First-principles data

Beryllium on the silicon site (Be_Si) in tetragonal dihafnium silicide in I4/mcm (1 in every 8 substituted) was studied in r2SCAN, where its substitution energy equals 2.1 eV.
Within HLE17, monoclinic Mn-Au-Ag compound MnAu₂Ag₆(100) in C2/m (11.7 Å thick film) is found to have a density of states within about 0.2 eV of the Fermi level of 0.336 states/eV per atom, a spin polarisation near the Fermi level of -5.76 % and a largest spin moment on one atom of 4.315 μB.
hexagonal Hf-Pd-In compound Hf₃Pd₂In₃ in P6̄2m was studied in r2SCAN, where its lattice constant a equals 7.458 Å, its lattice constant c equals 3.310 Å, its density equals 11.38 g/cm³, its mean distance to the nearest neighbour equals 2.842 Å and its shortest distance between two atoms equals 2.792 Å.
Within PBEsol, Cd substituting for Zn (6-fold site) in YNiZn4 in P-6m2 (1 in 24) is found to have a substitution energy of 0.5 eV.
hexagonal Mg-Tl compound Mg₂Tl(101̄0) in P6̄2m (21.1 Å thick film) was studied in HSE06, where its density of states within about 0.2 eV of the Fermi level equals 0.298 states/eV per atom.
Within r2SCAN, Co3CuAl4 in P4/mmm is found to have a density of states within about 0.2 eV of the Fermi level of 0.341 states/eV per atom.
Within r2SCAN, trigonal Co-Ni-Ga compound Co₂NiGa₃(101̄0) in P3̄m1 (10.5 Å thick film) (remark: doubtful) is found to have a work function of 4.6 eV.
Neutral titanium on the molybdenum site (Ti_Mo) (site 1 of 2) in triclinic WTiMo₂Te₈ (tungsten titanium molybdenum telluride) in P1 (cell size N_atoms = 24) was studied in rev-vdW-DF2, where its density of states within about 0.4 eV of the Fermi level equals 0.650 states/eV per atom.
Te substituting for Mo in cubic perovskite BaMoO3 in Pm-3m (1 in 8) was studied in optPBE-vdW, where its density of states within about 0.4 eV of the Fermi level equals 0.387 states/eV per atom.
Within PET-OMat-S (machine-learned potential), monoclinic Zr₃Ti₅Si₄ (zirconium titanium silicide) in Pm is found to have a transverse speed of sound in a polycrystal of 4.137 km/s and an elastic Debye temperature of 528.9 K.
Lithium on the iridium site (Li_Ir) in tetragonal Nb-Ir compound NbIr in P4/mmm (1 in every 16 substituted) was studied in optB88-vdW, where its density of states within about 0.4 eV of the Fermi level equals 0.789 states/eV per atom.
Phosphorus on the selenium site (P_Se) in triclinic Cu₂HfS₂Se in P1̄ (1 in every 4 substituted) was studied in r2SCAN, where its substitution energy equals 1.0 eV.